DFT results

Crystal  Space group  System  Functional  Result
SiTe2  P21/c  T = 300 K  r²SCAN+rVV10  κ-weighted median phonon group velocity for transport along the most conductive direction 0.96 km s⁻¹; κ-weighted median phonon lifetime for transport along the most conductive direction 14 ps
Nb2C  P-3m1  T = 600 K  DFT (r2SCAN)  κ-weighted median phonon group velocity for transport along the most conductive direction 2.1 km s⁻¹; κ-weighted median phonon lifetime for transport along the most conductive direction 18 ps
LaGaOS2  Pca21  at 600 K  DFT (r2SCAN)  κ-weighted median phonon group velocity for transport along the most conductive direction 1.9 km s⁻¹; κ-weighted median phonon lifetime for transport along the most conductive direction 5.9 ps
VW3Se8  P-6m2  T = 300 K  r²SCAN+rVV10  κ-weighted median phonon group velocity for transport along the most conductive direction 2.2 km s⁻¹; κ-weighted median phonon lifetime for transport along the most conductive direction 42 ps
Y4OsBr4  C2/c  T = 300 K  r²SCAN+rVV10  median group velocity vg of the heat carriers in the most thermally resistive direction 1.4 km s⁻¹; median τ of heat-carrying phonons along the direction of lowest κ 15 ps
Cs2Ni3S4  Fmmm  at 600 K  DFT (r2SCAN)  median group velocity vg of the heat carriers in the most thermally resistive direction 0.76 km s⁻¹; median τ of heat-carrying phonons along the direction of lowest κ 3.9 ps
Gd5O4(SeO3)2Br3  C2/m  T = 300 K  DFT (r2SCAN)  κ-weighted median phonon group velocity for transport along the most conductive direction 1.8 km s⁻¹; κ-weighted median phonon lifetime for transport along the most conductive direction 1.1 ps
La2MnZnAs2O2  P-4m2  T = 300 K  DFT (r2SCAN)  median group velocity vg of the heat carriers in the most thermally resistive direction 1.9 km s⁻¹; median τ of heat-carrying phonons along the direction of lowest κ 51 ps
Pt2CrSe6  C2/m  T = 300 K  r²SCAN+rVV10  κ-weighted median phonon group velocity for transport along the most conductive direction 1.8 km s⁻¹; κ-weighted median phonon lifetime for transport along the most conductive direction 19 ps
Sr3In2As4  Pnnm  T = 600 K  r²SCAN+rVV10  median group velocity vg of the heat carriers in the most thermally resistive direction 1.4 km s⁻¹; median τ of heat-carrying phonons along the direction of lowest κ 6.1 ps
InBr3  C2/m  T = 300 K  r²SCAN+rVV10  median group velocity vg of the heat carriers in the most thermally resistive direction 0.97 km s⁻¹; median τ of heat-carrying phonons along the direction of lowest κ 19 ps
forsterite (Mg2SiO4)  Pnma  at 600 K  DFT (r2SCAN)  κ-weighted median phonon group velocity for transport along the most conductive direction 3.7 km s⁻¹; κ-weighted median phonon lifetime for transport along the most conductive direction 2.1 ps
Mo2TeSeS2  P3m1  T = 300 K  r²SCAN+rVV10  median group velocity vg of the heat carriers in the most thermally resistive direction 1.4 km s⁻¹; median τ of heat-carrying phonons along the direction of lowest κ 100 ps
BTe  R-3m  T = 600 K  r²SCAN+rVV10  median group velocity vg of the heat carriers in the most thermally resistive direction 1.4 km s⁻¹; median τ of heat-carrying phonons along the direction of lowest κ 95 ps
Ba2SnO2Se2  I4/mmm  at 300 K  DFT (r2SCAN)  median group velocity vg of the heat carriers in the most thermally resistive direction 1.3 km s⁻¹; median τ of heat-carrying phonons along the direction of lowest κ 28 ps
D022 NbAl3  I4/mmm  T = 300 K  DFT (r2SCAN)  κ-weighted median phonon group velocity for transport along the most conductive direction 2.8 km s⁻¹; κ-weighted median phonon lifetime for transport along the most conductive direction 11 ps
CsVP2S7  C2  at 300 K  DFT (r2SCAN)  κ-weighted median phonon group velocity for transport along the most conductive direction 1.2 km s⁻¹; κ-weighted median phonon lifetime for transport along the most conductive direction 1.5 ps
Sn2WO5  P21/c  at 300 K  r²SCAN+rVV10  median group velocity vg of the heat carriers in the most thermally resistive direction 1.2 km s⁻¹; median τ of heat-carrying phonons along the direction of lowest κ 13 ps
TlCuZrS3  Cmcm  T = 300 K  DFT (r2SCAN)  κ-weighted median phonon group velocity for transport along the most conductive direction 2.8 km s⁻¹; κ-weighted median phonon lifetime for transport along the most conductive direction 2.1 ps
KPrF4  Pnma  T = 300 K  DFT (r2SCAN)  κ-weighted median phonon group velocity for transport along the most conductive direction 2.0 km s⁻¹; κ-weighted median phonon lifetime for transport along the most conductive direction 3.4 ps
B19 VPt  Pmma  at 300 K  DFT (r2SCAN)  median group velocity vg of the heat carriers in the most thermally resistive direction 1.9 km s⁻¹; median τ of heat-carrying phonons along the direction of lowest κ 27 ps
SrAlGeF  P4/nmm  T = 300 K  DFT (r2SCAN)  κ-weighted median phonon group velocity for transport along the most conductive direction 1.8 km s⁻¹; κ-weighted median phonon lifetime for transport along the most conductive direction 6.2 ps
CsYHgSe3  Cmcm  T = 300 K  r²SCAN+rVV10  κ-weighted median phonon group velocity for transport along the most conductive direction 1.5 km s⁻¹; κ-weighted median phonon lifetime for transport along the most conductive direction 6.1 ps
KV5S8  Cm  T = 300 K  DFT (r2SCAN)  κ-weighted median phonon group velocity for transport along the most conductive direction 2.2 km s⁻¹; κ-weighted median phonon lifetime for transport along the most conductive direction 6.3 ps
La2OSeF2  P63/m  T = 600 K  DFT (r2SCAN)  κ-weighted median phonon group velocity for transport along the most conductive direction 1.7 km s⁻¹; κ-weighted median phonon lifetime for transport along the most conductive direction 4.1 ps
RbMgP  P4/nmm  T = 600 K  r²SCAN+rVV10  median group velocity vg of the heat carriers in the most thermally resistive direction 1.6 km s⁻¹; median τ of heat-carrying phonons along the direction of lowest κ 12 ps
Ba2InTiS5  Cmc21  T = 300 K  r²SCAN+rVV10  median group velocity vg of the heat carriers in the most thermally resistive direction 1.8 km s⁻¹; median τ of heat-carrying phonons along the direction of lowest κ 14 ps
Sn3Se2S2  C2/m  T = 300 K  r²SCAN+rVV10  κ-weighted median phonon group velocity for transport along the most conductive direction 1.7 km s⁻¹; κ-weighted median phonon lifetime for transport along the most conductive direction 6.3 ps
Li3Al(BO3)2  P-1  at 600 K  DFT (r2SCAN)  κ-weighted median phonon group velocity for transport along the most conductive direction 3.3 km s⁻¹; κ-weighted median phonon lifetime for transport along the most conductive direction 2.3 ps
Ba(AsF6)F  P-1  T = 300 K  DFT (r2SCAN)  κ-weighted median phonon group velocity for transport along the most conductive direction 1.3 km s⁻¹; κ-weighted median phonon lifetime for transport along the most conductive direction 1.6 ps
InAsSe  Pnma  at 600 K  r²SCAN+rVV10  κ-weighted median phonon group velocity for transport along the most conductive direction 1.6 km s⁻¹; κ-weighted median phonon lifetime for transport along the most conductive direction 9.3 ps
B19 MoRh  -  T = 300 K  DFT (r2SCAN)  κ-weighted median phonon group velocity for transport along the most conductive direction 1.9 km s⁻¹; κ-weighted median phonon lifetime for transport along the most conductive direction 14 ps